Compound & Case & Method & Remark & Result \\
\hline
clean Ru(0001) surface & surface Ru atom (bonded to 9 Ru, and to O and C of the adsorbate; level with the adsorbate-free surface's top heavy atom; one of 2 alike) beside intact adsorbed CO2, coverage 0.99 per nm² & r²SCAN ΔSCF on r²SCAN+rVV10 geometries & - & Ru 3d5/2 core-electron binding energy (CEBE) from E_F on a scale anchored to one measured line 279.87 eV; XPS chemical shift of Ru 3d5/2 from the substrate component -0.12 eV; Ru 3d5/2 core-level shift excluding final-state screening, relative to the same line of the substrate -0.06 eV; core-hole screening contribution to the Ru 3d5/2 BE shift relative to the substrate signal -0.06 eV \\
clean RuAl(110) surface & surface Ru atom (bonded to 6 Al and 4 Ru, and to N of the adsorbate; 0.2 Å above the adsorbate-free surface's top heavy atom) beside intact adsorbed NF3, coverage 1.00 per nm² & RPBE ΔSCF on r²SCAN+rVV10 geometries & its lab check passed, but had no case like this; its calibration, in a metal, may not carry over; at best metastable, as a reacted form is lower & Ru 3d5/2 core-electron binding energy (CEBE) from E_F on a scale anchored to one measured line 279.03 eV \\